{"formula": "TaCl5 on bare CoSi2(111) terminated by a Si-Co-Si trilayer", "case": "adsorbed as the whole molecule, 0.91 per square nanometre", "xc": "rev-vdW-DF2", "remark": "at best metastable, as a reacted form is lower in r2SCAN+rVV10", "shortest bond from adsorbate Ta to surface Co [Å]": 2.59}